harmonic transition-state theory on r²SCAN+rVV10//rev-vdW-DF2 gives the reaction of adsorbed HF with adsorbed O to form adsorbed OH and adsorbed F on iridium (111) (remark: the same calculation in rev-vdW-DF2 missed its lab check on barriers) a common logarithm of the rate constant of the forward reaction in s⁻¹ per site, at 200 °C and unit coverages of 10.3, a common logarithm of the rate constant of the forward reaction in s⁻¹ per site, at 300 °C and unit coverages of 10.6 and a common logarithm of the rate constant of the forward reaction in s⁻¹ per site, at 400 °C and unit coverages of 10.6.
harmonic transition-state theory on RPBE//rev-vdW-DF2 gives the reaction Al(CH3CH(CH2)CH3)3I* + Cu* → Al(CH3CH(CH2)CH3)2I* + Cu(CH3CH(CH2)CH3)* on Al-terminated θ-CuAl2(001) (remark: the surface itself rearranges; the saddle is only one stage's, and another may be higher; DFT didn't follow the whole path; the saddle is mainly another motion than the bond's breaking) a common logarithm of the rate constant of the forward reaction in s⁻¹ per site, at 200 °C and unit coverages of 8.7, a common logarithm of the rate constant of the forward reaction in s⁻¹ per site, at 300 °C and unit coverages of 9.4 and a common logarithm of the rate constant of the forward reaction in s⁻¹ per site, at 400 °C and unit coverages of 10.0.
harmonic transition-state theory on rev-vdW-DF2 predicts that the reaction cyclo[CH(SiI)CHCHCHCH]* → cyclo[CH(Si)CHCHCHCH]* + I* on Sc/Si-terminated ScSi(010) (axes c < a < b) (remark: this method missed its lab check on barriers; the path may rise further; a lower path, on which other bonds change too, may exist; the barrier may be far too high, as the path may not begin at the reactant's lowest pose; only an estimate, as no saddle converged) has a log10 of the forward rate coefficient in s⁻¹ at 200 °C of 4.3, a log10 of the forward rate coefficient in s⁻¹ at 300 °C of 5.6 and a log10 of the forward rate coefficient in s⁻¹ at 400 °C of 6.5.
harmonic transition-state theory on RPBE//rev-vdW-DF2 predicts that SiFCH₃* → SiCH₃* + F* on Co/Si-terminated CoSi(100) has a log10 of the forward rate coefficient in s⁻¹ at 200 °C of 5.0, a log10 of the forward rate coefficient in s⁻¹ at 300 °C of 6.2, a log10 of the forward rate coefficient in s⁻¹ at 400 °C of 7.0 and a lg(k_rev/s⁻¹) at 300 °C, site-normalised, unit coverages of 9.7.